Computed values

Task: estimate the DFT (LDA) result for In4GaP5 [I-4].
Answer: mh* (harmonic average over directions) 0.127 m_e, G_VRH 37.65 GPa, Hill Young's modulus EH 96.69 GPa, C11 116.5 GPa and C12 49.32 GPa

Q: What does WC give for Sr2AlBiO6 [I4/m] (remark: doubtful)?
A: The mh* (harmonic average over directions) is 1.243 m_e.

Q: What does DFT-r2SCAN give for ordered ScIn0.5Ga0.5O3 [R3] (+1.5% [11-20] uniaxial strain, lateral dimensions fixed) (remark: doubtful)?
A: The mh* (harmonic average over directions) is 2.036 m_e.

Task: estimate the DFT-PBEsol result for Ba2Ni3O8 [C2/m] (remark: doubtful: the gap is so narrow that the bands may be inverted).
Answer: mh* (harmonic average over directions) 4.068 m_e

Task: estimate the rev-vdW-DF2 result for SiIBr2 [C2/m] (fixed GeIBr2 cell).
Answer: mh* (harmonic average over directions) 1.845 m_e

Task: estimate the DFT-r2SCAN result for Lu2C2N4O [C2/c] (fixed La2C2N4O cell).
Answer: mh* (harmonic average over directions) 1.451 m_e

In the lab, SiC (4H, P63mc) shows a hole mass of 1 m_e (300 K).
Task: estimate the EV93 result for silicon carbide [P3m1].
Answer: mh* (harmonic average over directions) 0.580 m_e and optical transition energy (median) 7.583 eV

Q: What does DFT-r2SCAN give for Cs3RbOCl2 [Immm] (remark: doubtful)?
A: The mh* (harmonic average over directions) is 0.964 m_e.

Q: What does DFT-PBEsol give for lithium niobite (LiNbO2) (-3.6% uniaxial strain parallel to [11-20])?
A: The mh* (harmonic average over directions) is 0.700 m_e, the strain energy is 17.25 meV atom⁻¹ and the uniaxial stress σ (positive in tension) is -16.33 GPa.

Q: What does DFT-r2SCAN give for Sn2Ta2O7 [C2/m]?
A: The mh* (harmonic average over directions) is 0.888 m_e.

Task: estimate the rVV10 result for C6H11F6N2P [P21/c] (remark: doubtful).
Answer: mh* (harmonic average over directions) 6.570 m_e

Task: estimate the DFT-r2SCAN result for SrGa2P2 [P63/mmc].
Answer: mh* (harmonic average over directions) 0.154 m_e and optical transition energy (median) 4.017 eV

Q: What does rev-vdW-DF2 give for CuAsO4 [C2/m]?
A: The mh* (harmonic average over directions) is 4.374 m_e.

Q: What does optPBE-vdW give for BeCd6Se7 [R3]?
A: The mh* (harmonic average over directions) is 0.194 m_e.

Q: What does DFT-PBEsol give for Ca8BiAsTe4Br2 [C222]?
A: The mh* (harmonic average over directions) is 0.293 m_e.

Task: estimate the r2SCAN+D3(BJ) result for beta-TeO2 [Pbca] (-0.8% uniaxial strain along [001]).
Answer: mh* (harmonic average over directions) 0.926 m_e

Task: estimate the HLE16 result for C3FN [P21/m] (at 3 GPa) (remark: doubtful).
Answer: mh* (harmonic average over directions) 4.096 m_e

Q: What does DFT (LDA) give for Ag2InGaO4 [P-3m1]?
A: The mh* (harmonic average over directions) is 1.262 m_e.

Q: What does HSE06+D3 give for C8H2Cl4O4 [C2/m] (at 3 gigapascals) (remark: doubtful)?
A: The mh* (harmonic average over directions) is 3.901 m_e.

Task: estimate the vdW-DF result for YAl3O6 [R-3].
Answer: mh* (harmonic average over directions) 1.408 m_e

Q: What does PBEsol+D3(BJ) give for monoclinic benzene (C6H6) [P21/c] (-1.5% biaxial strain in the (001) plane) (remark: doubtful)?
A: The mh* (harmonic average over directions) is 2.590 m_e.

Q: What does DFT-PBEsol give for MgSnCl6 [P312]?
A: The mh* (harmonic average over directions) is 0.985 m_e, the G_VRH is 19.00 GPa, the Hill Young's modulus EH is 48.20 GPa, the C11 is 57.21 GPa and the C12 is 21.72 GPa.

Task: estimate the DFT-r2SCAN result for Pb3ZrTi2O9 [Pm] (remark: doubtful).
Answer: mh* (harmonic average over directions) 0.557 m_e

Q: What does SCAN give for Bi2O3 [P-421c] (+1% biaxial strain in the (001) plane)?
A: The mh* (harmonic average over directions) is 2.082 m_e.

Task: estimate the DFT-PBEsol result for aluminium arsenate [C2221] (-3% biaxial strain parallel to (001)).
Answer: mh* (harmonic average over directions) 2.590 m_e, strain energy 4.246 meV atom⁻¹ and mean in-plane stress (negative in compression) -1.189 GPa

Task: estimate the SOGGA result for BaCaScNbO6 [R3].
Answer: mh* (harmonic average over directions) 3.276 m_e

Task: estimate the DFT (LDA) result for ordered Zr0.75Ti0.25S2 [P-43m] (remark: doubtful).
Answer: mh* (harmonic average over directions) 0.798 m_e

Task: estimate the WC result for Rb2InGaAs2O [Cm] (at 2 gigapascals) (remark: doubtful).
Answer: mh* (harmonic average over directions) 0.338 m_e

Q: What does DFT-PBEsol give for CsAsCl6 [R-3m] (remark: doubtful)?
A: The mh* (harmonic average over directions) is 1.679 m_e.

Task: estimate the r2SCAN+D3(BJ) result for yttrium oxyiodide [R-3m] (-1.2% biaxial strain parallel to (0001)).
Answer: mh* (harmonic average over directions) 0.661 m_e, strain energy 3.420 meV atom⁻¹ and mean in-plane stress (negative in compression) -1.881 GPa

Q: What does GLLB-SC give for germanium(IV) sulfide [I-42d] (-1% biaxial strain parallel to (100))?
A: The mh* (harmonic average over directions) is 0.731 m_e.

Task: estimate the DFT-PBEsol result for La2CdZnSb2O2 [P-4m2].
Answer: mh* (harmonic average over directions) 0.266 m_e, G_VRH 23.85 GPa, Hill Young's modulus EH 63.76 GPa, C11 143.4 GPa and C12 37.04 GPa